First-principles data

chalcopyrite zinc germanium dinitride, neutral N vacancy (VN), 32-atom cell, chemical potentials of the pure elements / HSE06 (remark: doubtful: it includes the strain energy of another functional's geometry) / formation energy E_f: 3.30 eV
TiRu5Al4 (space group P4/mmm), neutral Al vacancy (site 2 of 2), 40-atom cell, from the pure elements / PBEsol / formation energy E_f: 4.62 eV
In9Au4Pd11 (space group #65), neutral interstitial Au (Au_i), 48-atom cell, chemical potentials of the pure elements / PBEsol / formation energy E_f: 1.87 eV
Ga2PAs (space group #11), neutral P vacancy (VP), 32-atom cell, chemical potentials of the pure elements / PBEsol / formation energy E_f: 2.06 eV
PdCs2H4 (space group #136), neutral Pd vacancy (VPd), 28-atom cell, chemical potentials of the pure elements / MACE-MPA-0 (machine-learned potential) (remark: doubtful) / formation energy E_f: 2.07 eV
AlRuNbMg (space group #216), neutral Mg antisite on the Ru site (MgRu), 32-atom cell, chemical potentials of the pure elements / SCAN (remark: doubtful: it includes the strain energy of another functional's geometry) / formation energy E_f: 4.76 eV
WUB4 (space group #65), neutral O interstitial (O_i), 24-atom cell, chemical potentials of the pure elements / r²SCAN (remark: doubtful: it includes the strain energy of another functional's geometry) / formation energy E_f: -0.15 eV
Ta2Ru3 (space group I4/mmm), neutral Ta vacancy, 25-atom cell, Ru-rich / PET-MAD-S 1.6 (machine-learned potential) / formation energy E_f: 2.36 eV